Computed values

1. molybdenite (MoS2) in P63/mmc, P(S)-H(i) pair, 2H polytype, at the measured lattice, charge 0, C3v symmetry, local vibrational mode: the highest of 2, mainly a stretch of P-H: DFT-HSE06 harmonic wavenumber ν̃ 2499 cm-1
2. SiO2(101) (α-cristobalite, 4.9 single silanols/nm²), band of the O-H stretch of OH bonded to Si (2 modes per cell) at the reacting site before the step O-H* + HfCp(NMe2)3 → O-Hf(C5H5)(NMe2)2* + HNMe2, in-plane cell area of 1.6 nm²: rev-vdW-DF2 (remark: such values missed their lab check in r2SCAN+rVV10) intensity-weighted mean harmonic frequency 3623 cm-1
3. monoclinic ZrO2 in P21/c, C(O)-Ti(Zr) pair, charge +2, at a 3-fold site of O, C1 symmetry, local vibrational mode: the only one: RPBE at r2SCAN's lattice (remark: its lab check passed, but had no case like this) harmonic wavenumber ν̃ 889 cm-1
4. 2H-WSe2, V(Se)-H(i) pair, 2H polytype, at the measured lattice, charge +1, C3v symmetry, local vibrational mode: the 2nd highest of 2, 2-fold degenerate: DFT-PBEsol harmonic wavenumber ν̃ 817 cm-1
5. otherwise H-covered Si(001)-2×1, band of the Si-H stretch of SiH2 bonded to two Si (the higher in wavenumber of 2 such; one mode per cell) at the reacting site before the step Cl* + H* → HCl(g) (with both atoms from the first of two neighbouring top atoms that aren't dimerised (SiH-Cl and SiH-H); each site atom also has an outer H), 2.4 nm² cell: rev-vdW-DF2 band position (harmonic approximation) 2161 cm-1
6. wurtzite GaN in P63mc, Ge on Ga's site next to Li on Ga's site, charge -1, Cs symmetry, local vibrational mode: the 2nd highest of 8, mostly of atoms other than the defect's Li: HSE06 at r2SCAN's lattice (remark: may lie within the host's longitudinal optical band) harmonic wavenumber ν̃ 762 cm-1
7. 4H-SiC, H(i)-O(i) pair, 4H polytype, charge +1, Cs symmetry, local vibrational mode: the highest of 7, mainly a stretch of C-H: DFT-r2SCAN harmonic wavenumber ν̃ 3038 cm-1, harmonic wavenumber with deuterium substituted for the hydrogen atom of the defect 2224 cm-1, harmonic vibrational frequency with carbon-13 substituted for carbon-12 at a neighbouring site 1.09 Å from the defect's hydrogen atom 3030 cm-1
8. OH-terminated α-Al2O3(0001) with 15.3 bridging OH nm⁻², band of the skeletal bend at C bonded to three C and Hf (mixed with the skeletal bend at CH bonded to two C and Hf; one mode per cell) at the reacting site after the step O-H* + Hf(MeCp)2Me(OMe) → O-Hf(MeCp)2(OMe)* + CH4, in-plane cell area of 1.4 nm²: rev-vdW-DF2 (remark: such values missed their lab check in r2SCAN+rVV10; the product may have lower forms) band position (harmonic approximation) 605 cm-1
9. gaseous VO2F⁻, doublet, anion of: fluorodioxovanadium: ωB97X-D3(BJ) ω_1 (harmonic, 6 modes in ascending order) 120 cm-1, ω_2 (harmonic, 6 modes in ascending order) 228 cm-1, ω_3 (harmonic, 6 modes in ascending order) 322 cm-1, ω_4 (harmonic, 6 modes in ascending order) 603 cm-1, ω_5 (harmonic, 6 modes in ascending order) 980 cm-1, ω_6 (harmonic, 6 modes in ascending order) 1004 cm-1
10. monoclinic HfO2 in P21/c, Si on Hf's site next to interstitial N, charge +1, C1 symmetry, local vibrational mode: the 2nd highest of 4, mainly a stretch of O-Si: HSE06 at r2SCAN's lattice (remark: its lab check passed, but had no case like this) harmonic wavenumber ν̃ 982 cm-1
11. pristine Mo(110) slab, band of the antisymmetric C-H stretch of CH2 bonded to C and S (mixed with the antisymmetric C-H stretch of CH3 bonded to C; one mode per cell) at the reacting site after the step EtSH → SEt* + H* (EtSH dissociates at a bond to H), in-plane cell area of 1.1 nm²: rev-vdW-DF2 (remark: such values missed their lab check in r2SCAN+rVV10; the product may have lower forms) band position (harmonic approximation) 3028 cm-1
12. β-Si3N4 in P63/m, N(Si), charge 0, C1 symmetry, local vibrational mode: the 2nd highest of 3 found about its light atoms, in a phonon gap: HSE06 at r2SCAN's lattice (remark: its lab check passed, but had no case like this; further local modes may be missing) harmonic wavenumber ν̃ 800 cm-1